cubic Mo6NiRu [Pm-3, No. 200], -1.5% uniaxial strain parallel to [001]
functional: GGA-PBEsol
V/N: 14.5 Å^3/atom

NbTaCo6 [P4/mmm]
functional: WC
electronic DOS in a window of about ±0.2 eV centered on the Fermi energy: 0.858 states/eV per atom

InAl3As4 [Amm2], -1% biaxial strain in the (010) plane
functional: GGA-PBEsol
strain energy per atom: 2.072 meV atom⁻¹
average of the two in-plane principal stresses (tension taken as positive): -1.366 GPa

trigonal CMoTi [P31m, No. 157]
functional: PET-MAD-S 1.6 (machine-learned potential)
elastic stiffness coefficient c44: 109.3 GPa

orthorhombic ordered GeZr0.5Ti0.5O3 [Pmm2, No. 25]
functional: HSE
computed band gap Eg: 2.45 eV

tetragonal O6SrTi2Zr [P4/mmm, No. 123], at p = 4 GPa
functional: r²SCAN
remark: doubtful
largest atomic spin magnetic moment: 0.000 μB

orthorhombic CeO6Th2 [Immm, No. 71], uniaxial [001] strain of +1.6%, laterally clamped
functional: r²SCAN
remark: doubtful
me*: 6.96 mₑ

Ag2SiO3 [Cmcm]
functional: GGA-PBEsol
remark: doubtful: the cell is unstable against strain in DFT
VRH shear modulus G: 22.85 GPa
VRH-averaged elastic modulus E: 62.04 GPa
νH: 0.357
longitudinal acoustic velocity (polycrystalline average): 4.258 km s⁻¹
speed of sound (shear waves, polycrystal): 2.005 km s⁻¹
Debye temperature (elastic): 277.4 K